{"formula": "β-Ga2O3", "sg": "No. 12", "case": "oxygen-site nitrogen paired with a missing gallium atom, charge -1, spin 1/2, on the Ga site with 4 O at a mean 1.84 Å and the O site with 3 Ga at a mean 1.87 Å, about C1 symmetry, nucleus: Ga with 3 O at 1.83 to 1.88 Å and 1 N at 1.93 Å, 1.93 Å from the atom with the most spin", "xc": "PBEsol on HSE06 geometries", "remark": "this charge is never the stable one", "quadrupole coupling eQVzz/h of ⁶⁹Ga [MHz]": 35.5, "net spin on the atom (in its Voronoi cell) [electrons]": 0.009}
{"formula": "zinc-blende GaAs", "sg": "F-43m", "case": "C on As's site, charge -1, Td symmetry", "xc": "PBEsol at r²SCAN's lattice", "mean distance from C to 4 Ga neighbours (for the defect's C, 64-site cell, one k-point) [Å]": 2.046}